r2SCAN run on IrSi (space group Pnma), MnP-type structure, axes b < a < c, in tension along [001], other stresses relaxed finished: volume change at 15% tensile strain = 2.9 %, volume change at 17.5% tensile strain = 3.7 %, volume change at 18.8% tensile strain = 4.0 %, volume change at 20% tensile strain = 4.2 %
r2SCAN run on W (space group Im-3m), ordered alloy with indium at a site fraction x = 1/16 on the tungsten sublattice, neutral W15In cell of symmetry Pm-3m, in tension along [100], other stresses relaxed finished: volume change at 15% tensile strain = 4.2 %, volume change at 17.5% tensile strain = 4.5 %, volume change at 18.1% tensile strain = 4.5 %, volume change at 18.8% tensile strain = 4.5 %, volume change at 19.4% tensile strain = 4.5 %, volume change at 20% tensile strain = 4.3 %